First-principles data

Task: estimate the bond-order (force field) result for orthorhombic Cd₃SeTe₂ in Imm2, orthorhombic (+0.75% biaxial strain in the (010) plane).
Answer: energy relative to the unstrained cell 0.827 meV/atom and mean in-plane stress, positive in tension 0.543 GPa

Task: estimate the PET-OMAD-S (machine-learned potential) result for tetragonal Zr₂GeSiO₈ in I-4, tetragonal (-2% uniaxial strain along [100]).
Answer: energy relative to the unstrained cell 3.482 meV/atom and uniaxial stress, positive in tension -5.558 GPa

Q: What does SevenNet-l3i5 (machine-learned potential) give for hexagonal V₂InC in P6₃/mmc, hexagonal (+3% biaxial strain in the (0001) plane, other dimensions held)?
A: The energy relative to the unstrained cell is 25.15 meV/atom and the mean in-plane stress, positive in tension is 9.252 GPa.

Q: What does PET-OMAD-S (machine-learned potential) give for a nanosheet of W₃S₅Se (+1.5% uniaxial strain along a shortest lattice vector)?
A: The energy relative to the unstrained cell is 2.289 meV/atom and the uniaxial stress, positive in tension is 1.798 N/m.

Q: What does DFT (PBEsol) give for trigonal Ge₇Si₅ in P3m1, trigonal (+1.5% biaxial strain in the (10-10) plane)?
A: The energy relative to the unstrained cell is 4.803 meV/atom and the mean in-plane stress, positive in tension is 2.458 GPa.

Q: What does DFT (PBEsol) give for α-cristobalite SiO2 in P41212 (+2% uniaxial strain along [001])?
A: The energy relative to the unstrained cell is 0.301 meV/atom and the uniaxial stress, positive in tension is 0.786 GPa.

Task: estimate the CHGNet 0.3.0 (machine-learned potential) result for monoclinic TaSiC₂ in Pm, monoclinic (-2.25% uniaxial strain along [001]).
Answer: energy relative to the unstrained cell 1.016 meV/atom and uniaxial stress, positive in tension -1.124 GPa

Task: estimate the DFT (PBE) result for monoclinic GaAlO₃ in Cm, monoclinic (-2% biaxial strain in the (100) plane).
Answer: energy relative to the unstrained cell 7.119 meV/atom and mean in-plane stress, positive in tension -5.516 GPa

Q: What does DFT (PBEsol) give for trigonal Mg₂ZnO₃ in P-3m1, trigonal (-1.2% biaxial strain in the (0001) plane)?
A: The energy relative to the unstrained cell is 3.226 meV/atom and the mean in-plane stress, positive in tension is -4.622 GPa.

Task: estimate the MACE-MPA-0 (machine-learned potential) result for Ca3Mn2O7 in Cmcm (-3.6% biaxial strain in the (001) plane, other dimensions held).
Answer: energy relative to the unstrained cell 33.72 meV/atom and mean in-plane stress, positive in tension -14.32 GPa

Q: What does DFT (PBEsol) give for GeSi5N8 in Pm (-3% biaxial strain in the (001) plane)?
A: The energy relative to the unstrained cell is 28.05 meV/atom and the mean in-plane stress, positive in tension is -14.16 GPa.

Task: estimate the PET-OMat-S (machine-learned potential) result for MnCoPt3Pd3 in P-4m2 (-2.4% uniaxial strain along [001]).
Answer: energy relative to the unstrained cell 2.944 meV/atom and uniaxial stress, positive in tension -2.643 GPa

Q: What does GFN1-xTB (tight binding) give for monoclinic WMo₃S₅Se₃ in Cm, monoclinic (+1.5% biaxial strain in the (100) plane)?
A: The energy relative to the unstrained cell is 4.589 meV/atom and the mean in-plane stress, positive in tension is 2.625 GPa.

Task: estimate the PET-OMat-S (machine-learned potential) result for rhombohedral AlInGa₂S₆ in R3, rhombohedral (+1.2% biaxial strain in the (0001) plane).
Answer: energy relative to the unstrained cell 2.868 meV/atom and mean in-plane stress, positive in tension 1.956 GPa

Q: What does PBEsol+D3(BJ) give for triclinic H₂ZnSO₅ in P-1, triclinic (-1.2% biaxial strain in the (100) plane)?
A: The energy relative to the unstrained cell is 1.358 meV/atom and the mean in-plane stress, positive in tension is -2.013 GPa.

Q: What does DFT (PBEsol) give for monoclinic In₂GaAl₃N₆ in Cm, monoclinic (+1.5% biaxial strain in the (001) plane)?
A: The energy relative to the unstrained cell is 4.990 meV/atom and the mean in-plane stress, positive in tension is 4.442 GPa.